Calculated properties

| Crystal | Space group | System | observed | Theory | Result |
|---|---|---|---|---|---|
| In2ClF2 | I4/mmm | - | - | G₀W₀@r2SCAN | narrowing of the bands at the Fermi level by G0W0 from r2SCAN -11 %; occupied bandwidth by G0W0 from r2SCAN 8.58 eV; quasiparticle weight Z at the Fermi level by G0W0 from r2SCAN 0.58 |
| Sc3Te2Se | R-3m | - | - | DFT (r2SCAN) | calculated band gap 0.0 eV |
| LaC2 | Immm | - | LaC2 (tetragonal, I4/mmm): density = 5.29 g/cm³ (298 K) | DFT (r2SCAN) | density 5.50 g/cm³; energy above competing phases -47 meV/atom; cohesive energy 6.74 eV/atom; states at Fermi level 0.30 per eV per atom |
| silver niobium oxide | #161 | - | - | DFT (r2SCAN) | electronic permittivity by r2SCAN 6.06 |
| Na3Nb3MoTe8 | P63/mmc | - | - | r2SCAN+rVV10 | bulk modulus 47 GPa |
| chalcopyrite BeSiAs2 | - | carriers: holes | - | PBEsol, with the gap widened to HSE06's | electronic permittivity with the gap widened to HSE06's 9.5; static permittivity with the gap widened to HSE06's 10.5 |
| Ca1 Ir4 Y1 | #216 | - | - | DFT (LDA) | repulsion by spin fluctuations μₛ 0.23 |
| (021) Al7 Ge1 Sc3 Zn1 surface | #2 | - | - | DFT (r2SCAN) | surface energy 1.2 J/m2 |